According to DFT-r2SCAN, an (010)-oriented 180° domain boundary in polar orthorhombic HfO2, space group Pca2_1 (with the tetragonal pattern reversed and the polar layers shifted by half a cell, strained across the polar axis by 0% along a and -1.5% along b) (remark: not checked against measurements) has a domain wall formation energy (DWE) of 432.1 mJ/m² and a polarization jump across the domain wall, O kept within its cation tetrahedron of 109.1 μC/cm2.
At the r2SCAN+rVV10 level, the etch step *PtF3 + *F → PtF4(g) (the Pt is an adatom, and takes F from the terrace) on Pt(111) with 8.4 F per nm² on its terrace (1.07 nm² cell) (remark: not checked against measurements; a higher saddle may lie on the way; the open-shell product is less sure) shows an overall activation energy with desorption included, taken as the largest climb from any state to a later one of 2.49 eV.
At the PBE0-D3(BJ)/SMD//B3LYP-D4 level, the aqueous cleavage of the Si-N bond of Si(NH2)2F-NHSiH3 (a cluster model of silicon nitride) by water (helped by ethylenediamine) (3 further explicit waters, etchant at 1 mol/L, associative path) (remark: this method missed its lab check; probably overstates the barrier, as another protonated group would leave first; ωB97M-V's Si-N barriers are far below those from measured etch rates) shows an overall free-energy barrier ΔG‡ (25 °C, largest climb from the reactants or any earlier minimum, even an off-pathway one) of 46.8 kJ mol⁻¹ and a log10 of the reaction rate per bond in 1/s from the Eyring equation at 25 °C with 1 M etchant of 4.6.
According to ωB97M-V/C-PCM//B3LYP-D4, the aqueous cleavage of the B-O bond of B(OH)F-OSi(OH)3 (a cluster model of borosilicate glass) by F⁻ (3 further explicit waters, etchant at 1 mol/L, associative path) (remark: this method missed its lab check; the change with temperature is unreliable; rough, as its top isn't a saddle) has a log10 of the reaction rate per bond in 1/s from the Eyring equation at 80 °C with 1 M etchant of -2.5.
At the r2SCAN+rVV10 level, the etch step (*Si)2(*SiF)GeF → the surface without it + GeF2(g) (GeF2 leaving, with its neighbour's F) on Si0.5Ge0.5(100)-(2×1) surface, each dimer atom capped by one F (starting geometry around one Ge atom: Ge-F bond of 1.74 Å, Ge-Si bonds of 2.40, 2.41 and 2.46 Å, in a cell of 1.22 nm²) (remark: not checked against measurements; one random arrangement of the alloy) shows an energy change of the step to separated products, at the best site found of 4.88 eV.
At the HSE06 on r2SCAN+rVV10 geometries level, ZrO2 in the tetragonal P42/nmc phase (on a (001) polar-phase template at -1% epitaxial strain, each phase in its own minimum-energy orientation) (remark: not checked against measurements) shows a calculated bandgap of 5.73 eV.
According to PBE0-D3(BJ)//ωB97X-D3(BJ), the gas-phase dissociation Ge(tBu)Cl3 → GeCl3 + tBu (remark: not checked against measurements) has a bond cleavage energy at 0 K of 2.95 eV.
According to PBEsol ΔSCF on r2SCAN+rVV10 geometries, a C atom (in C6H12; bonded to 3 H and C; one of 2 alike) of reacted 3-hexyne (turned into C6H11 (with H from the slab, on H and Ru)) on H/Ru(0001) (1 ML, fcc hollow) (adsorbed at an areal density of 0.99/nm²) (remark: its lab check passed, but had no case like this; other products may be lower) has a C 1s binding energy (referenced to the Fermi level, calibrated to one measured line) of 284.28 eV.
According to DFT-r2SCAN, O bound to the Si vacancy in CoSi (cobalt monosilicide) (P213) (O coordinated by 1 Si and 3 Co) (remark: rough, from a coarse k-mesh) has a trace of the relaxation volume tensor of 3.0 Å3.
According to LAK on r2SCAN geometries, arsenic-doped Si3Ge (P-4m2) with [As_Ge] = 1.5×10²¹ cm⁻³ (12.5% of that sublattice) (chemically ordered alloy, periodic neutral impurities, r2SCAN lattice of the undoped host, spin-orbit coupling neglected) (remark: the same calculation in HSE06 missed its lab check) has a m_opt,∥c (undoped host, RBA, matched electron concentration) of 0.508 m₀ and a m_opt,⊥c (undoped host, RBA, matched electron concentration) of 0.457 m₀.
At the r2SCAN+rVV10//rev-vdW-DF2 level, Ta(N(CH3)2)5/TaSi2(10-12) (Si-terminated) (remark: the same calculation in rev-vdW-DF2 missed its lab check) shows an adsorption energy E_ads (negative = bound) of -1.02 eV and a ΔEf [Ta(s), CH4(g), NH3(g), H2(g) reference] of 8.62 eV.
According to LAK with a full core hole on r2SCAN geometries, an O atom (neighbours In at 2.09 Å (which has 6 O), In at 2.11 Å (6 O), In at 2.24 Å (6 O), In at 2.25 Å (6 O)) in amorphous indium gallium zinc oxide with an atomic ratio of In:Ga:Zn = 5:1:3 (defect-free, melt-quenched sample 1, broadened by 1 eV, energy scale aligned to the experimental peak of ZnO) (remark: not checked against measurements; a learned potential made the glass) has an O K-edge XAS peak cross-section (1st of 3 peaks) of 1.02 Mb, a cross section at the 2nd of 3 maxima in the O K-edge NEXAFS of 0.68 Mb and a photoabsorption cross-section σ at the 3rd of 3 O K-edge peaks of 0.70 Mb.
At the TASK on r2SCAN geometries level, the T2-type planar fault (I3) lying on (0001) in InP (indium phosphide) (P63mc) (spacing between periodic images d = 55 Å) (remark: not checked against measurements; a shift away from the gap comes only from the repetition) shows a calculated BGN of 0.015 eV, a VBM shift relative to the perfect crystal of -0.002 eV and a conduction band offset relative to the perfect crystal (positive upward) of -0.018 eV.
At the DFT-r2SCAN level, Zr-doped wurtzite Al0.75Sc0.25N with Zr on 6.25% of cation sites and charge-compensating vacancies on 2.08% of cation sites ((0001) film, +1% epitaxial strain, one Al32Sc12Zr3N48 SQS supercell) (remark: not checked against measurements) shows a κ⊥ (static, perpendicular to c, fixed strain) of 9.83 and a static dielectric constant parallel to c at constant strain, ε∥^S of 15.83.
At the HSE06-D3//r2SCAN+rVV10 level, SiF2 on trimethylsilylated α-cristobalite SiO2(101) (2.4 OSiMe3 and 2.4 OH per nm²) (molecular adsorption, coverage 0.61 nm⁻²) (remark: not checked against measurements; distant slab atoms move, so it may depend on the cell's size; one of several forms of this termination; at best metastable, as a reacted form is lower in r2SCAN+rVV10) shows an adsorption energy (negative if bound) of -0.72 eV.
According to ωB97X-D3(BJ) (ωB97X-V for some structures), the gas-phase oxidative addition Ru(PhEt) + CH3OH → RuH(CH3O)(PhEt) (PhEt: ethylbenzene) has an entropy change from separated reactants to the triplet-path TS at 298 K and 1 bar of -154.6 J/(mol K) and a ZPE term in the triplet-channel enthalpy barrier referenced to infinitely separated reactants of -9.0 kJ mol⁻¹.
According to dielectric-dependent range-separated hybrid r2SCAN, free-standing 1T-HfS2 ML with O2 in place of one S atom (remark: such values missed their lab check) has a (0/2-) thermodynamic transition level above the valence band edge of 1.90 eV, a (0/2-) thermodynamic transition level below the conduction band edge of 1.16 eV and a vacuum-referenced (0/-2) charge transition level of -5.60 eV.
At the r2SCAN ΔSCF on r2SCAN+rVV10 geometries level, an F atom (in F5Mo; bonded to Mo; accepting an H bond from O; one of 4 alike) of the adsorbed product of the step O-H* + MoF6 → O-MoF5* + HF on hydroxyl-terminated α-Al2O3(0001) at a bridging OH coverage of 15.3 nm⁻² (adsorbed at an areal density of 0.73/nm²) (remark: its lab check passed, but had no case like this; the product may have lower forms; less sure, as electrons probably drifted into a level that the hole pulls down) shows a F 1s core-electron binding energy (CEBE) from the adsorbate-free substrate's vacuum level on a scale anchored to one measured line of 689.87 eV.
At the LAK on r2SCAN geometries level, an O atom (bonded to 3 In; to 3 In and 1 Zn without the defect; 2.19 Å from the defect) at an O vacancy (charge +2; the missing O was bonded to 2 In, 1 Ga and 1 Zn; nearest metals In at 2.0 Å, Zn at 2.1 Å, Ga at 2.3 Å, In at 2.8 Å and In at 2.8 Å) in a-InGaZnO4 obtained at a quenching rate of 3 K ps⁻¹ (remark: such values missed their lab check; a learned potential made the glass; includes a lasting rearrangement of the glass) shows a ¹⁷O quadrupolar coupling constant C_Q of 4.83 MHz.
At the harmonic transition-state theory on r2SCAN+rVV10//rev-vdW-DF2 level, the reaction AlF3* → AlF2* + F* on Al/Rh-terminated RhAl(110) (remark: the same calculation in rev-vdW-DF2 missed its lab check on barriers) shows a log10(kf/s⁻¹) at 200 °C of 5.8, a log10(kf/s⁻¹) at 300 °C of 7.2, a log10(kf/s⁻¹) at 400 °C of 8.1, a log10 kb (s⁻¹ per site, unit coverages) at 300 °C of 11.4 and a log10 of the reactive sticking coefficient at 300 °C of 0.0.
At the B2GP-PLYP-D3(BJ)//ωB97X-D3(BJ) level, the gas-phase ion-pair formation e⁻ + BCl2(dmae) → BCl(dmae)⁺ + Cl⁻ + e⁻ (dmae: 2-dimethylaminoethoxo) (remark: not checked against measurements) shows a thermodynamic threshold (T = 0 K) of 5.80 eV.
At the LAK on r2SCAN geometries level, an O atom (bonded to 2 Ga and 2 Zn; 3.49 Å from the defect) at an O vacancy (charge 0; the missing O was bonded to 1 Ga and 2 Zn; nearest metals Ga at 1.6 Å, Zn at 1.6 Å, Zn at 1.7 Å, Zn at 3.2 Å and Ga at 3.3 Å) in amorphous Ga-Zn mixed oxide with a molar Ga-to-Zn ratio of 1:5 (remark: such values missed their lab check; a learned potential made the glass) shows a ¹⁷O quadrupolar coupling constant C_Q of -1.88 MHz.
According to rev-vdW-DF2, adsorbed TiI on Si/Ti-terminated Ti5Si3(0001) (remark: some starts fell apart, so it may be short-lived) has a shortest bond from adsorbate Ti to surface Ti of 2.55 Å, a d(Ti_ads–Si_surf), shortest of 2.60 Å, a d(I_ads–Ti_surf), shortest of 2.89 Å and a titanium–iodine bond length in the adsorbate of 2.77 Å.
At the r2SCAN+rVV10 with HSE06 band edges level, Si_S in 3R-molybdenum disulfide (at the 3a Wyckoff position with 3 Mo nearest neighbours, average distance 2.40 Å) (remark: a lower state may be missing; a further charge may be stable) shows a highest thermodynamically stable charge state of 0.00 e and a lower limit of the stable charge states of -2 e.